{"formula": "gas-phase reaction Fe(C6H6)(dmbd) → Fe(dmbd) + C6H6", "case": "dmbd: 2,3-dimethylbutadiene", "xc": "a collision-limit estimate on CCSD(T)//PBE0-D3(BJ)", "remark": "not checked against measurements; a large T1 diagnostic; the program warned about an electronic state", "upper bound on log10(k∞/s⁻¹) at 200 °C": -11.8, "upper bound on log10(k∞/s⁻¹) at 300 °C": -6.1, "upper bound on log10(k∞/s⁻¹) at 400 °C": -2.2}
{"formula": "the gas-phase reaction BMe2(StBu) → BMe2 + StBu", "xc": "a collision-limit estimate on PBE0-D3(BJ)", "remark": "not checked against measurements", "upper bound on log10(k∞/s⁻¹) at 200 °C": -27.6, "upper bound on log10(k∞/s⁻¹) at 300 °C": -19.3, "upper bound on log10(k∞/s⁻¹) at 400 °C": -13.5}
{"formula": "gas-phase reaction HfCl3(NC4H8) → HfCl3 + NC4H8", "case": "NC4H8: pyrrolidino", "xc": "a collision-limit estimate on PBE0-D3(BJ)", "remark": "not checked against measurements", "upper bound on log10(k∞/s⁻¹) at 200 °C": -23.5, "upper bound on log10(k∞/s⁻¹) at 300 °C": -16.1, "upper bound on log10(k∞/s⁻¹) at 400 °C": -10.8}
{"formula": "the gas-phase reaction Hf(NMe2)3(OPh) → Hf(NMe2)3 + OPh", "xc": "a collision-limit estimate on ωB97M(2)//PBE0-D3(BJ)", "remark": "not checked against measurements", "upper bound on log10(k∞/s⁻¹) at 200 °C": -31.1, "upper bound on log10(k∞/s⁻¹) at 300 °C": -22.3, "upper bound on log10(k∞/s⁻¹) at 400 °C": -16.1}
{"formula": "gas-phase reaction MoCl5(OiPr) → MoCl5 + OiPr", "xc": "a collision-limit estimate on ωB97M(2)//PBE0-D3(BJ)", "remark": "not checked against measurements", "upper bound on log10(k∞/s⁻¹) at 200 °C": -4.7, "upper bound on log10(k∞/s⁻¹) at 300 °C": -0.4, "upper bound on log10(k∞/s⁻¹) at 400 °C": 2.6}
{"formula": "gas-phase reaction Sn(tBu)(NMe2)3 → Sn(tBu)(NMe2)2 + NMe2", "xc": "a collision-limit estimate on ωB97M(2)//PBE0-D3(BJ)", "remark": "not checked against measurements", "upper bound on log10(k∞/s⁻¹) at 200 °C": -7.2, "upper bound on log10(k∞/s⁻¹) at 300 °C": -2.4, "upper bound on log10(k∞/s⁻¹) at 400 °C": 1.0}
{"formula": "gas-phase reaction SF2 → SF + F", "xc": "a collision-limit estimate on ωB97M-V//PBE0-D3(BJ)", "remark": "not checked against measurements", "upper bound on log10(k∞/s⁻¹) at 200 °C": -25.2, "upper bound on log10(k∞/s⁻¹) at 300 °C": -17.9, "upper bound on log10(k∞/s⁻¹) at 400 °C": -12.8}
{"formula": "the gas-phase reaction SnH2(CO) → SnH2 + CO", "xc": "a collision-limit estimate on PBE0-D3(BJ)", "remark": "not checked against measurements", "upper bound on log10(k∞/s⁻¹) at 200 °C": 10.0, "upper bound on log10(k∞/s⁻¹) at 300 °C": 11.0, "upper bound on log10(k∞/s⁻¹) at 400 °C": 11.7}
{"formula": "gas-phase reaction WHF5 → WF5 + H", "xc": "a collision-limit estimate on r²SCAN-D4//PBE0-D3(BJ)", "remark": "not checked against measurements", "upper bound on log10(k∞/s⁻¹) at 200 °C": -7.5, "upper bound on log10(k∞/s⁻¹) at 300 °C": -3.2, "upper bound on log10(k∞/s⁻¹) at 400 °C": -0.1}
{"formula": "the gas-phase reaction SeMeBr → SeMe + Br", "xc": "a collision-limit estimate on PBE0-D3(BJ)", "remark": "not checked against measurements", "upper bound on log10(k∞/s⁻¹) at 200 °C": -8.3, "upper bound on log10(k∞/s⁻¹) at 300 °C": -4.1, "upper bound on log10(k∞/s⁻¹) at 400 °C": -1.2}
{"formula": "gas-phase reaction LaCl2(NMe2) → LaCl2 + NMe2", "xc": "a collision-limit estimate on ωB97M(2)//PBE0-D3(BJ)", "remark": "not checked against measurements", "upper bound on log10(k∞/s⁻¹) at 200 °C": -21.7, "upper bound on log10(k∞/s⁻¹) at 300 °C": -14.6, "upper bound on log10(k∞/s⁻¹) at 400 °C": -9.6}
{"formula": "gas-phase reaction GeFCl3 → GeFCl2 + Cl", "xc": "a collision-limit estimate on PBE0-D3(BJ)", "remark": "not checked against measurements", "upper bound on log10(k∞/s⁻¹) at 200 °C": -23.2, "upper bound on log10(k∞/s⁻¹) at 300 °C": -16.1, "upper bound on log10(k∞/s⁻¹) at 400 °C": -11.1}